Calculated properties

compound, space group, system, functional, remark, result, measured
Ca3Pd2, No. 148, -, r2SCAN+rVV10, -, magnetic moment 0.00 μB/atom, -
SrBe3O4, No. 190, (0001) surface plane, band alignment in G0W0 (on r2SCAN's bands), from the mean of two faces 1.7 eV apart, ionisation energy by G0W0 at the most stable face 7.13 eV; electron affinity by G0W0 0.34 eV, -
CoRh3Al10, No. 194, -, r²SCAN, -, magnetic moment 0.00 μB/atom, -
Ca3Pd4As4, No. 71, (011) surface plane, r²SCAN, -, work function 2.81 eV, -
L11 NiCu, -, -, r2SCAN+rVV10, -, bulk modulus 202 GPa, -
Sr2BeO3, No. 64, (010) surface plane, r2SCAN+rVV10, -, surface energy 0.87 J/m2, -
LaGeBO5 (lanthanum borogermanate), No. 144, -, HSE, -, calculated least direct gap 6.10 eV; calculated band gap with spin-orbit coupling 6.09 eV, -
CaPd2Au4, I4/mmm, -, r²SCAN, -, density 13.33 g/cm³; energy above competing phases -12 meV/atom; cohesive energy 3.88 eV/atom; states at Fermi level 0.33 per eV per atom, -
Fe4RhGa2, R-3m, (0001) surface, r²SCAN, -, surface energy 1.91 J/m2, -
Pb16Zn4Ti4Nb7SbO48, No. 8, (021) surface plane, r²SCAN, perhaps lowered by a distortion, surface energy 0.91 J/m2, -
TlTi2(PO4)3, R-3c, -, DD-r2SCANH with spin-orbit coupling, -, calculated band gap 5.13 eV, -
ScAu4, No. 87, H_{i}, r²SCAN, in a cell of 10 atoms, binding energy of one added H atom -0.71 eV; volume that one added H atom takes up 3.8 Å³, -
ZrPdSn, No. 216, -, r2SCAN+rVV10, -, density 8.26 g/cm³; energy above competing phases -143 meV/atom; cohesive energy 5.50 eV/atom, "density 8.32 g/cm³ (AgAsMg type, powder, X-ray density)"
CaFe(CO3)2, P-1, -, r2SCAN+U, -, largest atomic moment 3.49 μB; magnetisation 0.00 T; lead of parallel spins over the best other order -2 meV per magnetic atom, -
orthorhombic lutetium tungstate, -, -, "r2SCAN+U ΔSCF, scaled to measurement", -, estimated energy of Ce³⁺'s lowest 4f-5d absorption 3.50 eV, -
Ti4NiAg, No. 123, (001) surface plane, r²SCAN, -, surface energy 1.39 J/m2, -
ZrOTe, No. 129, -, r2SCAN+rVV10, -, volume 19.9 Å³/atom, -
In2AsS, No. 123, -, r2SCAN+rVV10, -, elongation of the equilibrium shape 1.14; flatness of the equilibrium shape 1; share of the equilibrium shape on its main form of face 44 %; mean surface energy of the equilibrium shape 0.58 J/m²; formation energy of a 5 nm particle -0.355 eV per atom; sphericity of the equilibrium shape 0.92, -
CuAlP2Se6, No. 146, -, "the study of doping limits (r2SCAN+rVV10, against HSE06's band edges)", -, n-type doping limit below the conduction-band bottom 1.29 eV, -
AuAsTe, No. 12, -, r2SCAN+rVV10, -, formation energy 0.10 eV/atom, -
RbDyCdSe3, No. 63, -, HSE, 4f levels left out, calculated band gap 3.00 eV, -
Na4TiO4, P-1, (011) surface, RPBE, relaxed again to a volume 10% larger than its try's, adsorption energy of H by RPBE 0.73 eV; adsorption energy of H2O by RPBE -0.92 eV; adsorption energy of H less that of H2O by RPBE 1.65 eV, -
MgCu5, R32, -, MS2, -, density 7.72 g/cm³; states at Fermi level 0.30 per eV per atom, -
Ag4CdGe2S7, Cc, -, "the study of doping limits (r2SCAN, against HSE06's band edges)", -, n-type doping limit below the conduction-band bottom 0.697 eV; p-type doping limit above the valence-band top 0.43 eV, -
Sr23Hf4RuO32, No. 65, (110) surface plane, r²SCAN, -, surface energy 0.66 J/m2, -
BaSrZr2O6, P4/mmm, -, HSE, -, formation energy -3.40 eV/atom, -
Sc3AlN2, No. 194, (20-21) surface plane, r2SCAN+rVV10, -, surface energy 1.70 J/m2, -
ScMn6GaSn5, No. 187, -, r²SCAN, -, mean energy of a set of vacancies 1.11 eV, -
La2TaN3, C2/c, -, r²SCAN, -, magnetic moment 0.00 μB/atom, -
LiW2O6, Immm, -, r²SCAN, -, shear modulus 114 GPa; Young's modulus 262 GPa, -
Zn2Si2AsP3, C2, -, r²SCAN, -, formation energy -0.37 eV/atom, -
Y8VNi7Bi8, No. 216, -, r²SCAN, -, density 8.58 g/cm³; energy above competing phases 117 meV/atom; cohesive energy 4.36 eV/atom; states at Fermi level 0.00 per eV per atom, -